{"compound": "B1 burnt lime", "system": "-1.6% [111] uniaxial strain", "measured": "unstrained CaO (NaCl structure, Fm-3m): smallest direct gap 6.88 eV (2 K, at X)", "method": "GW (G0W0 from PBE)", "computed Eg^dir [eV]": 6.347}
{"compound": "wurtzite ZnO", "space_group": "P63mc", "system": "-0.75% biaxial strain in the (0001) plane", "measured": "unstrained ZnO (hexagonal, P63mc): band gap 3.35 eV", "method": "GLLB-SC", "computed Eg^dir [eV]": 2.317}
{"compound": "tetragonal rutile tin(IV) oxide", "system": "-1% (001) biaxial strain", "measured": "SnO2 (P42/mnm): band gap 3.5 eV (n-type electrode)", "method": "PBE0", "computed Eg^dir [eV]": 3.589}
{"compound": "cubic boron monoarsenide", "space_group": "F-43m", "system": "under 12 GPa", "measured": "BAs (F-43m) at ambient pressure: smallest direct gap 4.12 eV (298 K, ellipsometry)", "method": "PBE0", "computed Eg^dir [eV]": 4.978}
{"compound": "ordered AlP₀.₅Sb₀.₅", "space_group": "P-4m2", "method": "r²SCAN+rVV10", "computed Eg^dir [eV]": 0.892}
{"compound": "NaLi₂Bi", "space_group": "Fm-3m", "system": "in the NaLi₂Sb lattice", "method": "r2SCAN", "computed Eg^dir [eV]": 1.444}
{"compound": "HfPtSi", "space_group": "F-43m", "system": "-1.5% (111) biaxial strain", "method": "PBE0@PBE", "computed Eg^dir [eV]": 3.308}
{"compound": "half-Heusler titanium cobalt antimonide", "method": "GW (G0W0 from PBE)", "computed Eg^dir [eV]": 1.875}
{"compound": "dimagnesium silicide", "space_group": "Fm-3m", "system": "+2% [111] uniaxial strain", "measured": "unstrained Mg2Si (antifluorite, Fm-3m): smallest direct gap 2.27 eV (E0 transition at k = 0, tentative assignment, electroreflectance)", "method": "PW91", "remark": "doubtful: the gap is so narrow that the bands may be crossed or inverted", "computed Eg^dir [eV]": 1.618}
{"compound": "HfSiC₂", "space_group": "R3m", "system": "-1% [0001] uniaxial strain", "method": "r2SCAN", "computed Eg^dir [eV]": 1.625}
{"compound": "Li2ZrN2", "space_group": "P-3m1", "system": "-1.6% biaxial strain in the (0001) plane", "method": "HSE06@PBE", "computed Eg^dir [eV]": 3.558}
{"compound": "LiCdN", "space_group": "F-43m", "system": "in the LiZnN lattice", "method": "B3LYP", "computed Eg^dir [eV]": 1.427}